DFT results

hexagonal U3O8 in P-62m by DFT-r2SCAN (remark: doubtful: it includes the strain energy of another functional's geometry) → formation energy per atom -3.53 eV atom⁻¹ [experiment: U3O8 (Amm2): formation enthalpy = -854.4 kcal/mol (298 K, combustion calorimetry)]
trigonal InAl3As2Sb2 in P3m1 by DFT-PBEsol → minimum optical phonon frequency ω_min at the Γ point (imaginary modes negative) 30.53 1/cm